Calculated properties

| compound | space group | case | functional | result |
|---|---|---|---|---|
| chalcopyrite-type CuPN<sub>2</sub> | - | biaxially strained by -2.4% in the (001) plane | r²SCAN | calculated minimum vertical band gap 2.491 eV |
| Al<sub>3</sub>Cu<sub>6</sub>Eu<sub>2</sub>Ba | C2/m | - | GGA-PBEsol | magnetic moment 1.17 μB/atom |
| LaAsO<sub>3</sub> | R3m | - | HSE | stiffness matrix element C33 40.77 GPa; stiffness matrix element C44 13.10 GPa; ν<sub>H</sub> 0.390; isotropic aggregate V<sub>P</sub> 4.179 km/s; transverse acoustic velocity v<sub>T</sub> in polycrystalline form 1.778 km/s; Debye temperature from elastic constants 218.8 K |
| Al<sub>2</sub>Co<sub>3</sub> | R-3m | uniaxial strain ∥ [0001]: -0.8% | GGA-PBEsol | magnetic moment 0.50 μB/atom |
| Rb2MnI6 | Fm-3m | on the lattice of K2MnI6 | GGA-PBEsol | electronic DOS in a window of about ±0.2 eV centered on the Fermi energy 0.298 states/eV per atom; spin polarization P close to the Fermi level 16.95 %; maximum local spin moment 3.272 μ_B |
| RuPN | Pmn2<sub>1</sub> | chemically ordered, Pmn21 | PET-OMat-S (machine-learned potential) | atomic volume 11.6 Å³/atom |
| BiNbO4 | Cmc21 | - | HSE | maximum first-shell Bi–neighbour separation r<sub>max</sub> 2.791 Å |
| Fe<sub>2</sub>LuSrO<sub>5</sub> | P4/mmm | - | GGA-PBEsol | B<sub>0</sub> 136 GPa |
| NbPSe | P4/nmm | - | PET-OMat-S (machine-learned potential) | enthalpy of formation -0.61 eV atom⁻¹ |
| Pb2ZnSnS4 | R-3m | on the lattice of Pb2CdSnS4 | HSE | average nearest-neighbor distance 2.860 Å; avg. NN distance at the Zn site (6 neighbors) 2.711 Å |
| Al<sub>4</sub>Au<sub>3</sub>Ru | P4/mmm | - | MACE-MPA-0 (machine-learned potential) | enthalpy of formation -0.38 eV atom⁻¹ |
| WNb<sub>10</sub> | C2/m | - | MACE-MPA-0 (machine-learned potential) | B<sub>0</sub> 184 GPa |
| PtFeHf<sub>2</sub>Sb<sub>2</sub> | I-42d | biaxially strained by +1.2% in the (001) plane | r²SCAN | atomic volume 20.2 Å³/atom |
| Y6As2SbBi3 | C2/m | at 2 GPa | GGA-PBEsol | atomic volume 27.0 Å³/atom |
| Au3Ni5 | I-4m2 | - | GGA-PBEsol | transverse acoustic velocity v<sub>T</sub> in polycrystalline form 2.083 km/s; Debye temperature from elastic constants 297.6 K |
| W<sub>4</sub>Hf<sub>5</sub> | P-3m1 | - | GGA-PBEsol | density 16.31 g/cm^3; average nearest-neighbor distance 2.700 Å; lattice constant a 4.732 Å; c-axis length 8.547 Å; avg. NN distance at the Hf site (8 neighbors) 2.918 Å |